Calculated properties

[r2SCAN] Pb3Sb4O9 (space group R3), (3-1-21) slab: surface energy γ = 0.23 J/m2
[r2SCAN] ScS (space group P63/mmc), (10-12) surface: surface energy γ = 0.97 J/m2
[r2SCAN+rVV10] AgGe2SbTe4 (space group R3m), (0001) slab: surface energy γ = 0.51 J/m2
[r2SCAN] PdTe (space group R3m), (10-10) surface: surface energy γ = 0.51 J/m2
[r2SCAN] Ta2NbB2 (space group Cmmm), (041) slab: surface energy γ = 3.17 J/m2
[r2SCAN] Na4Li3Se (space group P4/nmm), (100) surface (remark: perhaps lowered by a distortion): surface energy γ = 0.26 J/m2
[r2SCAN+rVV10] Y3Te4 (space group Pm-3m), (310) surface: surface energy γ = 0.69 J/m2
[r2SCAN] CaB2C14 (space group Imm2), (010) surface: surface energy γ = 0.45 J/m2